[DFT-LDA] polar orthorhombic (Pca21) ZrO2 with Y on 6.25% of the cation sites and compensating vacancies on 1.56% of the O sites, 0 GPa, Zr30Y2O63 quasirandom supercell, single configuration, single domain, 1-axis on the long axis, 3-axis on the polarization vector as defined from cubic fluorite (remark: not checked against measurements): C11 = 380 GPa, C22 = 382 GPa, C33 = 371 GPa, C23 = 133 GPa, C13 = 131 GPa, C12 = 163 GPa
[rev-vdW-DF2//r²SCAN+rVV10] β-Si3N4(0001) with 6.0 NH2 and 6.0 NH per nm², etch step (*N)2(*NH)HfF + H2O(g) → (*N)2HfF(OH)···*NH2 (H2O adding across the Hf-N back bond (to *NH); Hf in place of the reacting Si atom; the site also has a dative bond to *NH), 1.50 nm² cell (remark: not checked against measurements): adsorption energy E_ads before reaction (negative = exothermic) = -0.66 eV, product energy minus the sum of the isolated reactant energies = -0.93 eV
[HSE] elemental silicon (Si), substitutional gold dopant, charge 0, spin 1/2, about C1 symmetry, nucleus: Au with 4 Si at 2.38 to 2.44 Å, part of the defect, 2.44 Å from the atom with the most spin (remark: transition-metal guests' couplings missed their lab check; not the lowest state that a search found; the ground state is unsure; the orbital term is left out, and may be large): isotropic hyperfine parameter a for ¹⁹⁷Au = -43.4 MHz, axial hyperfine constant b of the ¹⁹⁷Au nucleus (where A∥ = a + 2b) = -18.6 MHz
[LAK + Landauer transport] Cl at the Σ5 (210)[001] symmetric tilt grain boundary in bcc Mo, occupying Mo lattice sites, 1.13 solutes per nm² (remark: the same calculation in r2SCAN missed its lab check on pure metals' clean boundaries; may not be converged): impurity-induced excess boundary resistance (resistance × area) = -0.045 fΩ m², RA = 0.947 fΩ m², ⟨R⟩, average electron reflection probability = 52.5 %, Landauer conductance per unit cross-sectional area = 0.5546 ×10¹⁵ S/m²
[r²SCAN-D4//ωB97X-D3(BJ)] electron-impact cracking of HfHF gas to HfF⁺ + H + 2e⁻ (remark: not checked against measurements): reaction threshold energy from thermochemistry at 0 K = 9.83 eV
[DLPNO-CCSD(T)/CBS//B3LYP-D4 plus ωB97M-V/SMD solvation] the aqueous cleavage of the Si-Si bond of SiH3-SiH3 (a cluster model of silicon) by HF with acetic acid, 3 further explicit waters, etchant at 1 mol/L, its parts already together, direct path with no adduct (remark: this method missed its lab check; the change with temperature is unreliable): log10(k_Eyring/s⁻¹) per bond at 80 °C with 1 mol/L pre-associated etchant = -5.1
[rev-vdW-DF2] beta-platinum(IV) oxide: ΔE(P42/mnm − this structure) = 0.046 eV atom⁻¹
[r²SCAN ΔSCF] a-HfO2 between two TiN(001) contacts, added Al atom (bonded to 5 O at 1.84 to 1.92 Å; 2.6 Å into the amorphous HfO2 from the electrode's outer plane) at Al on N's site (2.6 Å into the amorphous HfO2 from the electrode's outer plane) in a stack (remark: atoms' shifts narrowly missed their lab check; one small model of the interface; the stack has a lower, rebuilt form; includes a wider rearrangement of the stack; atoms move off their sites; the oxide's binding energies are probably too high): Al 2p XPS peak position in binding energy (EF = 0, calibrated to one measured peak) = 75.48 eV
[PBEsol on r²SCAN geometries] the intrinsic stacking fault on (111) in a random fcc Ag0.917Al0.083 alloy, without segregation (remark: the same calculation in r2SCAN missed its lab check): fault energy = 2.6 mJ/m²
[HISS] O vacancy near the interface of the (001) face of monoclinic HfO2 on amorphous SiO2, d = 6.2 Å from interface 1 into a-SiO2, local coordination 2 × Si (remark: one site in one model; includes a wider rearrangement of the stack; not converged with the cell's size; the same calculation in HSE06 missed its lab check): defect effective U parameter centered on charge state +1 = -5.27 eV
[B2GP-PLYP-D3(BJ)//ωB97X-D3(BJ)] gas-phase dissociative ionization e⁻ + PhNO2 → Ph⁺ + NO2 + 2 e⁻, parent molecule: nitrobenzene (remark: this method's mean absolute error is over its lab check's limit): reaction threshold energy from thermochemistry at 0 K = 11.23 eV
[r²SCAN+rVV10] Cu2O(100) with a bridging OH density of 5.6 nm⁻², as a model of the native oxide on Cu, reaction Ru(EtCp)(NC4H4) → Ru(NC4H4)* + EtCp* (Ru(EtCp)(NC4H4) = (ethylcyclopentadienyl)(pyrrolyl)ruthenium), 1.43 nm² of surface per supercell (remark: not checked against measurements): ΔE, separated reactants → adsorbed products = 1.08 eV
[r²SCAN-D4//ωB97X-D3(BJ)] the gas-phase dissociative electron attachment e⁻ + SnHBr3 → SnBr3 + H⁻ (remark: not checked against measurements): reaction threshold energy from thermochemistry at 0 K = 1.97 eV
[HSE] B19 WIr in Pmma (remark: not checked against measurements): G/A (ballistic) across (001) = 0.754 ×10¹⁵ S/m², G/A (ballistic) across (100) = 0.978 ×10¹⁵ S/m², G/A (ballistic) across (010) = 0.985 ×10¹⁵ S/m², G/A (ballistic) across (110) = 1.03 ×10¹⁵ S/m², G/A (ballistic) across (101) = 0.919 ×10¹⁵ S/m², G/A (ballistic) across (011) = 0.970 ×10¹⁵ S/m²
[r²SCAN] HfZrO4 in Pc, S on O's site, polar orthorhombic phase, Hf and Zr in alternate (001) planes, charge 0, on the O site with 2 Hf at 2.04 to 2.14 Å and 1 Zr at 2.17 Å, atom: Zr with 6 O at 2.03 to 2.34 Å and 1 S at 2.50 Å, 2.5 Å from the defect: ground-state Bader charge of Zr = 2.58 e, change in Zr Bader charge relative to the perfect crystal = -0.09 e
[transition-state theory on r²SCAN+rVV10] clean TiN(100) surface, tricarbonyl(trimethylenemethane)ruthenium adsorbed on a full inhibitor layer of bis(dimethylamino)dimethylsilane (bound by SiMe2(NMe2)2 → SiC4H12N* + C2H6N*; 1.1 per nm²), less one molecule per cell,, 1.78 nm² of surface per supercell (remark: not checked against measurements; its electronic state is in doubt; the adsorbed precursor has a lower state, perhaps behind a barrier; with estimated vibrations): Arrhenius Ea for molecular desorption at 250 °C = 0.95 eV, log10(ν_des / s⁻¹) for desorption of the intact molecule at 250 °C = 19.7, log10 k_des (k_des in s⁻¹) for desorption of the intact molecule at 150 °C = 8.3, log10 k_des (k_des in s⁻¹) for desorption of the intact molecule at 250 °C = 10.5, log10 k_des (k_des in s⁻¹) for desorption of the intact molecule at 350 °C = 11.9
[scalar-relativistic LDA] an isolated pair of neutral N and Sr atoms, lowest electronic state found, head-on collision, by centre-of-mass energy (remark: not checked against measurements): classical turning point at 1 eV = 1.486 Å, classical turning point at 3 eV = 1.403 Å, classical turning point at 10 eV = 1.240 Å, classical turning point at 30 eV = 1.051 Å, classical turning point at 100 eV = 0.832 Å, classical turning point at 300 eV = 0.622 Å
[scalar-relativistic ωB97M-V] an isolated pair of neutral K and Re atoms, lowest electronic state found, head-on collision, by centre-of-mass energy (remark: not checked against measurements): classical turning point at 300 eV = 0.843 Å, classical turning point at 1000 eV = 0.609 Å, classical turning point at 3000 eV = 0.4318 Å
[r²SCAN+rVV10] polar orthorhombic (Pca21) HfO2 with Gd on 12.5% of the cation sites, Si on 6.25% of the cation sites and compensating vacancies on 3.12% of the O sites, stress-free, one quasi-random Hf26Gd4Si2O62 cell, single domain, axis 1 the long one and 3 along the polarization as counted from fluorite (remark: the polar phase is strongly distorted): clamped-ion elastic constant C33 = 433 GPa
[RPBE//rev-vdW-DF2] Al(CH3) adsorbed on Al/Co-terminated CoAl(110) (remark: the same calculation in rev-vdW-DF2 missed its lab check): formation energy with Al(s), CH4(g) and H2(g) as reference states = -0.63 eV
[r²SCAN-D4//ωB97X-D3(BJ)] the gas-phase ligand exchange Ir(acac)(CO)2 + AlH(CH3)2 → IrH(CO)2 + Al(acac)(CH3)2, acac: acetylacetonate (remark: not checked against measurements): enthalpy of reaction at 298 K = -71.1 kJ mol⁻¹
[r²SCAN] low-density a-InGaZnO4 (ρ = 5.24 g/cm³), In atom (bonded to 5 O; 2.60 Å from the defect) at interstitial H (charge -1; as a hydroxyl; nearest metals Ga at 2.5 Å, In at 2.6 Å, In at 2.9 Å, Ga at 2.9 Å and In at 3.0 Å) (remark: such values missed their lab check, which had only other elements; a learned potential made the glass; metals trap two of the electrons, and in HSE06 such forms are almost never as stable as charge +1; includes a lasting rearrangement of the glass): ¹¹⁵In NMR quadrupolar coupling parameter C_Q = -202 MHz, EFG tensor asymmetry = 0.87
[harmonic transition-state theory on r²SCAN+rVV10//rev-vdW-DF2] the reaction MoO2Br2* + Si* → MoO2Br* + SiBr* on Si-terminated Mo3Si(110) (remark: the same calculation in rev-vdW-DF2 missed its lab check on barriers; the saddle has no imaginary mode on a rigid slab; the barrier may be too low, as DFT didn't follow the whole path): base-10 logarithm of the per-site forward rate constant in s⁻¹ at 200 °C and unit coverages = 2.6, base-10 logarithm of the per-site forward rate constant in s⁻¹ at 300 °C and unit coverages = 4.3, base-10 logarithm of the per-site forward rate constant in s⁻¹ at 400 °C and unit coverages = 5.5, log10 kb (s⁻¹ per site, unit coverages) at 300 °C = 6.4
[rev-vdW-DF2] outward diffusion of N at the Al-terminated γ-TiAl(110) surface, indices of the four-atom cell, 1.5 N atoms/nm², from its most stable site 2.15 to 4.3 Å deep to that up to 2.15 Å deep (remark: not checked against measurements; a deeper site is probably more stable; a whole plane shifted sideways, so it may depend on the slab's size): preexponential factor A at 300 °C = 9.4e+12 s⁻¹
[scalar-relativistic CCSD(T)] isolated system of one neutral chromium atom and one neutral iron atom, lowest electronic state found, relative to the separated-atom limit (remark: not checked against measurements): pair interaction energy at an interatomic distance of 2 Å = 0.057 eV
[r²SCAN] O at the Mo/β-Si3N4 coincidence phase boundary, (110) plane of Mo against (0001) plane of β-Si3N4, optimal segregation site, A = 1.05 nm² per solute, coincidence lattice of 15:2 surface meshes, azimuthal rotation 19.5°, Si3N4 strained by 3.6% and 1.5% (remark: an idealized interface, with no sites tried inside the Si3N4): nearest Si neighbor distance of the O solute = 1.64 Å, nearest Mo neighbor distance of the O solute = 2.08 Å, Bader charge of solute O = -1.48 e, local magnetic moment of the O solute from Hirshfeld analysis = 0.00 μ_B, V_Vor(O solute) = 11.3 Å3
[r²SCAN+rVV10] α-In2Se3-type monolayer of Ga2Se3 at the transition state of uniform reversal with its dipole opposite to the polar form's, the polar form is taken with its fourfold metal below and sixfold above, in an applied vertical field D/ε0, positive upward, atoms held fixed (remark: not checked against measurements): relative energy at -2 V/nm (polar phase at the same field taken as zero) = 67.34 meV per 5-atom cell, relative energy at -1 V/nm (polar phase at the same field taken as zero) = 54.74 meV per 5-atom cell, relative energy at -0.4 V/nm (polar phase at the same field taken as zero) = 47.17 meV per 5-atom cell, relative energy at 0 V/nm (polar phase at the same field taken as zero) = 42.11 meV per 5-atom cell, relative energy at 0.4 V/nm (polar phase at the same field taken as zero) = 37.05 meV per 5-atom cell, relative energy at 1 V/nm (polar phase at the same field taken as zero) = 29.45 meV per 5-atom cell
[rev-vdW-DF2] conversion of adsorbed CHCHC(CC)CHCHCC and adsorbed oxygen into adsorbed CCHC(CC)CHCHCC and adsorbed OH on Ru(0001): carbon-hydrogen distance in the activated complex (bond being broken) = 1.48 Å, hydrogen-oxygen distance in the activated complex (bond being formed) = 1.25 Å, abs(ν_imag) at the TS, rigid slab = 1571 cm-1, Bader charge on the adsorbate in the transition state (net) = -2.55 e, zero-point energy correction to the forward activation energy = -0.12 eV
[PBE0-D3(BJ)] the gas-phase reaction [AlCl2(SH)]2 → 2 AlCl2(SH) (remark: not checked against measurements): enthalpy of dissociation at 298 K = 180.8 kJ mol⁻¹, entropy change of the reaction at 298 K and 1 bar = 204 J/(mol K)
[r²SCAN+rVV10//rev-vdW-DF2] CO2* → CO* + O* step on the Si-terminated IrSi(011) slab (axes b < a < c) (remark: not checked against measurements): energy change of the surface reaction, each species adsorbed on its own = 0.50 eV
[r²SCAN-D4//ωB97X-D3(BJ)] the gas-phase dissociative ionization e⁻ + MgHCl → MgCl + H⁺ + 2 e⁻ (remark: not checked against measurements): reaction threshold energy from thermochemistry at 0 K = 16.42 eV
[DFT-LDA] NaCl-type Al0.67Sc0.33N with Lu substituting 8.33% of the cations, zero pressure, one Al28Sc16Lu4N48 SQS (remark: the same calculation in r2SCAN+rVV10 missed its lab check): energy above the wurtzite phase = 6.2 meV per formula unit